{"formula": "single ruthenium adatom on Cu(100) whose surface layer is a quarter Zr", "xc": "r2SCAN+rVV10", "remark": "a lower site may have been missed; the added element's arrangement is assumed", "closest Zr separation at the diffusion saddle point (lowest-barrier hop) [Å]": 2.28, "saddle-point height over the outermost atom of the clean surface, lowest-energy hopping path [Å]": 1.42, "Bader charge at the saddle point of the lowest-barrier hop [e]": -0.70, "unsigned Hirshfeld spin moment of the adatom in the transition state for the easiest hop [μB]": 0.83}
{"formula": "a single Zr adatom on Zr(0001)", "xc": "PBEsol", "closest Zr separation at the diffusion saddle point (lowest-barrier hop) [Å]": 2.53, "saddle-point height over the outermost atom of the clean surface, lowest-energy hopping path [Å]": 1.96, "unsigned Hirshfeld spin moment of the adatom in the transition state for the easiest hop [μB]": 0.00}